Calculated properties

antipolar orthorhombic Pbca HfO2 with a silicon cation fraction of 6.25%, epitaxially strained to the (001) plane of the polar phase at +3% biaxial strain, in its own lowest-energy orientation, single Hf30Si2O64 SQS by r2SCAN+rVV10 -> average Bader charge of Si 3.26 e, average Bader charge of Hf 2.73 e, average Bader charge of O -1.38 e
polar Pca2₁ phase of ZrO2 with 6.25 cat.% Si, film orientation (111), -2% biaxial strain, Zr30Si2O64 simulation cell, one quasi-random structure by r2SCAN+rVV10 (remark: the polar phase is strongly distorted) -> average Bader charge of Si 3.31 e, average Bader charge of Zr 2.69 e, average Bader charge of O -1.36 e